When cubic K2Se(111)/hexagonal BeO(0001)A is calculated with r2SCAN+rVV10, the separation work is 0.85 J m-2, the shortest interatomic distance across the interface is 2.65 angstrom and the interface dipole is -1.14 eV.
We ran r2SCAN+rVV10 on Pt3Sn(111) on Si2N2O(010) (sinoite structure) (remark: this method failed its lab check) and found that its ideal work of separation (W_sep) is 2.03 J m-2, its work of adhesion (capped at twice the metal surface energy) is 2.03 J m-2 and its contact angle (CA) is 79 degrees.
When CuAu(101) on BN(0001) (layered boron nitride structure) is calculated with r2SCAN+rVV10 (remark: this method failed its lab check), the ideal work of separation (W_sep) is 0.49 J m-2, the work of adhesion (capped at twice the metal surface energy) is 0.49 J m-2 and the contact angle (CA) is 131 degrees.
When V(110) deposited on NiSi2(110) is calculated with r2SCAN+rVV10 (remark: this method failed its lab check), the ideal work of separation (W_sep) is 4.30 J m-2, the work of adhesion (capped at twice the metal surface energy) is 4.30 J m-2 and the contact angle (CA) is 62 degrees.
We ran r2SCAN+rVV10 on cubic CdTe(100)/cubic MgO(100) and found that its separation work is 0.42 J m-2, its shortest interatomic distance across the interface is 2.38 angstrom and its interface dipole is 1.47 eV.
When monoclinic Al2O3(100)/tetragonal ZnSiAs2(100) is calculated with r2SCAN+rVV10, the separation work is 0.21 J m-2, the shortest interatomic distance across the interface is 2.96 angstrom and the interface dipole is 0.26 eV.
We ran r2SCAN+rVV10 on trigonal ThCu2P2(0001)/orthorhombic PbBr2(001) and found that its separation work is 0.41 J m-2, its shortest interatomic distance across the interface is 2.65 angstrom and its interface dipole is 0.53 eV.
When rhombohedral Sb2Te3(0001)/tetragonal SnO2(101) is calculated with r2SCAN+rVV10, the separation work is 0.45 J m-2, the shortest interatomic distance across the interface is 2.82 angstrom and the interface dipole is -1.07 eV.
We ran r2SCAN+rVV10 on Fm-3m LaSe(100) on P-6m2 WN(10-10) and found that its separation work is 2.13 J m-2, its shortest interatomic distance across the interface is 2.39 angstrom and its work function difference (LaSe minus WN) is -2.74 eV.
When Be(0001) deposited on LaScO3(100) is calculated with r2SCAN+rVV10 (remark: this method failed its lab check), the ideal work of separation (W_sep) is 1.43 J m-2, the work of adhesion (capped at twice the metal surface energy) is 1.43 J m-2 and the contact angle (CA) is 107 degrees.
When tetragonal TiAl(110)/cubic ZnSe(100) is calculated with r2SCAN+rVV10 (remark: this method failed a lab check: work of separation), the separation work is 1.72 J m-2.
We ran r2SCAN+rVV10 on cubic VFeSb(110)/cubic BAs(110) and found that its separation work is 2.16 J m-2, its shortest interatomic distance across the interface is 2.10 angstrom and its interface dipole is -1.08 eV.
We ran r2SCAN+rVV10 on P-3m1 Pr2O3(0001) on Fm-3m Mg2Ge(111) and found that its separation work is 1.04 J m-2, its shortest interatomic distance across the interface is 2.00 angstrom and its interface dipole is -0.15 eV.
We ran r2SCAN+rVV10 on cubic NdMg2(100)/tetragonal CdGeAs2(101) (remark: this method failed a lab check: work of separation) and found that its separation work is 2.28 J m-2.
When hexagonal Zr5Al3C(10-10)/monoclinic Ca3WO6(010) is calculated with r2SCAN+rVV10 (remark: this method failed a lab check: work of separation), the separation work is 2.08 J m-2.
We ran r2SCAN+rVV10 on Fe(110) deposited on NiSi(011) (remark: this method failed its lab check) and found that its ideal work of separation (W_sep) is 3.57 J m-2, its work of adhesion (capped at twice the metal surface energy) is 3.57 J m-2 and its contact angle (CA) is 75 degrees.